Simulation summary

With HSE06+D3, we obtain for Bi3SbS8 in Cm a crystallographic density Dx of 5.767 g/cm³, a nearest-neighbor distance averaged over all atoms of 2.383 Å, an a-axis lattice constant of 15.65 Å, a b lattice parameter of 3.989 Å, a unit-cell parameter c of 11.56 Å and an angle β between the conventional lattice vectors a and c of 126.6 °.

Calculations on CuInSbS4 in Imma with r²SCAN yield a crystallographic density Dx of 4.774 g/cm³, a nearest-neighbor distance averaged over all atoms of 2.398 Å, an a-axis lattice constant of 7.407 Å, a b lattice parameter of 7.503 Å, a unit-cell parameter c of 10.72 Å and an average distance from Cu to its 4 nearest neighbors of 2.308 Å.

Calculations on Fe3CaO4 in Pm-3m with r²SCAN yield a crystallographic density Dx of 5.273 g/cm³, a nearest-neighbor distance averaged over all atoms of 2.203 Å, an a-axis lattice constant of 4.406 Å, an average distance from Ca to its 6 nearest neighbors of 2.203 Å and an average distance from Fe to its 6 nearest neighbors of 2.203 Å.

Calculations on MnReTa2 in Pmma with r²SCAN yield a crystallographic density Dx of 16.43 g/cm³, a nearest-neighbor distance averaged over all atoms of 2.659 Å, an a-axis lattice constant of 4.434 Å, a b lattice parameter of 3.128 Å, a unit-cell parameter c of 8.788 Å and an average distance from Re to its 14 nearest neighbors of 2.904 Å.

Calculations on Ga5N2Sb3 in Cm with r²SCAN yield a crystallographic density Dx of 5.990 g/cm³, a nearest-neighbor distance averaged over all atoms of 2.234 Å, an a-axis lattice constant of 12.57 Å, a b lattice parameter of 3.876 Å, a unit-cell parameter c of 9.648 Å and an angle β between the conventional lattice vectors a and c of 119.0 °.

Calculations on Ni4Ir4Zr3Hf in Cm with r²SCAN yield a crystallographic density Dx of 12.76 g/cm³, a nearest-neighbor distance averaged over all atoms of 2.600 Å, an a-axis lattice constant of 8.349 Å, a b lattice parameter of 10.04 Å, a unit-cell parameter c of 4.981 Å and an angle β between the conventional lattice vectors a and c of 114.8 °.

With HSE06, we obtain for Hg2Ba4AsP3 in Cm a crystallographic density Dx of 5.983 g/cm³, a nearest-neighbor distance averaged over all atoms of 2.886 Å, an a-axis lattice constant of 17.18 Å, a b lattice parameter of 4.498 Å, a unit-cell parameter c of 8.033 Å and an angle β between the conventional lattice vectors a and c of 90.22 °.

With r²SCAN, we obtain for Ti6AlInO2 in Amm2 a crystallographic density Dx of 5.343 g/cm³, a nearest-neighbor distance averaged over all atoms of 2.220 Å, an a-axis lattice constant of 8.672 Å, a b lattice parameter of 3.039 Å, a unit-cell parameter c of 10.87 Å and an average distance from In to its 11 nearest neighbors of 2.902 Å.

With r²SCAN, we obtain for Bi3SbO2S4 in Cm a crystallographic density Dx of 6.642 g/cm³, a nearest-neighbor distance averaged over all atoms of 2.400 Å, an a-axis lattice constant of 15.24 Å, a b lattice parameter of 3.917 Å, a unit-cell parameter c of 7.613 Å and an angle β between the conventional lattice vectors a and c of 90.38 °.

Calculations on Cd2SrBaSb2Br2 in P2/m with PBEsol yield a crystallographic density Dx of 5.435 g/cm³, a nearest-neighbor distance averaged over all atoms of 2.970 Å, an a-axis lattice constant of 8.265 Å, a b lattice parameter of 4.775 Å, a unit-cell parameter c of 13.49 Å and an angle β between the conventional lattice vectors a and c of 101.6 °.

With r²SCAN, we obtain for Nb2Ta2Se3S3 in Pm a crystallographic density Dx of 7.556 g/cm³, a nearest-neighbor distance averaged over all atoms of 2.491 Å, an a-axis lattice constant of 6.431 Å, a b lattice parameter of 3.395 Å, a unit-cell parameter c of 9.150 Å and an angle β between the conventional lattice vectors a and c of 104.3 °.

Calculations on NaAg2Tl3S6 in C2/m with PBEsol yield a crystallographic density Dx of 7.052 g/cm³, a nearest-neighbor distance averaged over all atoms of 2.639 Å, an a-axis lattice constant of 6.744 Å, a b lattice parameter of 11.53 Å, a unit-cell parameter c of 6.688 Å and an angle β between the conventional lattice vectors a and c of 109.0 °.

Calculations on TaTi5 in P6/mmm with r²SCAN yield a crystallographic density Dx of 6.752 g/cm³, a nearest-neighbor distance averaged over all atoms of 2.710 Å, an a-axis lattice constant of 4.612 Å, a unit-cell parameter c of 5.611 Å, an average distance from Ti to its 11 nearest neighbors of 2.899 Å and an average distance from Ta to its 11 nearest neighbors of 2.964 Å.

With r²SCAN, we obtain for CdMg5SSe5 in P31m a crystallographic density Dx of 3.518 g/cm³, a nearest-neighbor distance averaged over all atoms of 2.527 Å, an a-axis lattice constant of 7.274 Å, a unit-cell parameter c of 6.808 Å, an average distance from Cd to its 4 nearest neighbors of 2.628 Å and an average distance from Mg to its 4 nearest neighbors of 2.554 Å.

Calculations on V5TaN10 in Cm with r²SCAN yield a crystallographic density Dx of 5.437 g/cm³, a nearest-neighbor distance averaged over all atoms of 1.847 Å, an a-axis lattice constant of 9.640 Å, a b lattice parameter of 3.756 Å, a unit-cell parameter c of 9.715 Å and an angle β between the conventional lattice vectors a and c of 91.54 °.

With r²SCAN, we obtain for Pt3Pd3W2 in C222 a crystallographic density Dx of 17.54 g/cm³, a nearest-neighbor distance averaged over all atoms of 2.725 Å, an a-axis lattice constant of 5.449 Å, a b lattice parameter of 8.104 Å, a unit-cell parameter c of 5.456 Å and an average distance from Pd to its 12 nearest neighbors of 2.773 Å.

Calculations on KRb3C4O4 in Amm2 with HSE06 yield a crystallographic density Dx of 3.052 g/cm³, a nearest-neighbor distance averaged over all atoms of 1.763 Å, an a-axis lattice constant of 5.830 Å, a b lattice parameter of 5.831 Å, a unit-cell parameter c of 13.04 Å and an average distance from K to its 9 nearest neighbors of 3.010 Å.

With r²SCAN, we obtain for Zn3PbS4 in Pm-3m a crystallographic density Dx of 5.818 g/cm³, a nearest-neighbor distance averaged over all atoms of 2.667 Å, an a-axis lattice constant of 5.333 Å, an average distance from Pb to its 6 nearest neighbors of 2.667 Å and an average distance from Zn to its 6 nearest neighbors of 2.667 Å.

Calculations on In2Au2Ag2Ba3 in Cm with r²SCAN yield a crystallographic density Dx of 7.722 g/cm³, a nearest-neighbor distance averaged over all atoms of 3.033 Å, an a-axis lattice constant of 12.38 Å, a b lattice parameter of 4.878 Å, a unit-cell parameter c of 9.645 Å and an angle β between the conventional lattice vectors a and c of 112.5 °.

With r²SCAN, we obtain for MoV3Ta2 in R-3m a crystallographic density Dx of 10.96 g/cm³, a nearest-neighbor distance averaged over all atoms of 2.674 Å, an a-axis lattice constant of 5.098 Å, a unit-cell parameter c of 12.33 Å, an average distance from V to its 6 nearest neighbors of 2.542 Å and an average distance from Mo to its 6 nearest neighbors of 2.528 Å.

With r²SCAN, we obtain for CuFe2TiZr2 in I4/mmm a crystallographic density Dx of 7.343 g/cm³, a nearest-neighbor distance averaged over all atoms of 2.658 Å, an a-axis lattice constant of 4.374 Å, a unit-cell parameter c of 19.18 Å, an average distance from Zr to its 8 nearest neighbors of 2.713 Å and an average distance from Ti to its 8 nearest neighbors of 2.703 Å.

Calculations on PdZn3Ir4La4 in P2/m with r²SCAN yield a crystallographic density Dx of 11.73 g/cm³, a nearest-neighbor distance averaged over all atoms of 2.774 Å, an a-axis lattice constant of 5.155 Å, a b lattice parameter of 5.759 Å, a unit-cell parameter c of 7.771 Å and an angle β between the conventional lattice vectors a and c of 92.73 °.

With r²SCAN, we obtain for Si6Ge5C in P31m a crystallographic density Dx of 3.968 g/cm³, a nearest-neighbor distance averaged over all atoms of 2.187 Å, an a-axis lattice constant of 6.506 Å, a unit-cell parameter c of 6.206 Å, an average distance from C to its 4 nearest neighbors of 1.952 Å and an average distance from Ge to its 4 nearest neighbors of 2.395 Å.

Calculations on Y12SiGeTe6Se4 in C2/m with r²SCAN yield a crystallographic density Dx of 5.774 g/cm³, a nearest-neighbor distance averaged over all atoms of 2.895 Å, an a-axis lattice constant of 14.32 Å, a b lattice parameter of 12.60 Å, a unit-cell parameter c of 7.278 Å and an angle β between the conventional lattice vectors a and c of 99.77 °.